{"formula": "CaCuMgSi₂ (calcium copper magnesium silicide)", "sg": "I4̄m2, tetragonal", "xc": "r2SCAN meta-GGA", "remark": "without LO-TO splitting", "highest Γ-point phonon frequency [cm⁻¹]": 443}
{"formula": "Nb-Pt-Ni compound Nb₂PtNi", "sg": "Cmmm, orthorhombic", "xc": "HISS", "cell volume per atom [Å³/atom]": 14.9}
{"formula": "ordered Ba₀.₅Sr₀.₅Sn₀.₅Ge₀.₅", "sg": "Amm2, orthorhombic", "xc": "HSE06 hybrid DFT", "isotropic aggregate V_S [km/s]": 2.135, "Debye temperature (elastic) [K]": 216.5}
{"formula": "ordered Ga₀.₇₅Al₀.₂₅As₀.₂₅Sb₀.₇₅", "sg": "P3m1, trigonal", "xc": "DFT (PBEsol)", "cell volume per atom [Å³/atom]": 27.2}
{"formula": "Mg₂Al₂S₃Te₂", "sg": "P3̄m1, trigonal", "case": "at 4.5 gigapascals", "xc": "HSE06+D3", "computed E_g^dir [eV]": 3.693}
{"formula": "ordered Na₀.₇₅Li₀.₂₅CuS", "sg": "C2/m, monoclinic", "xc": "DFT (PBEsol)", "bulk modulus B [GPa]": 53}
{"formula": "NiAlGe (nickel aluminum germanide)", "sg": "F4̄3m, cubic", "xc": "AM05", "remark": "without LO-TO splitting", "highest Γ-point phonon frequency [cm⁻¹]": 302}
{"formula": "YBS₃", "sg": "C2/m, monoclinic", "xc": "HSE06 hybrid DFT", "cell volume per atom [Å³/atom]": 18.1}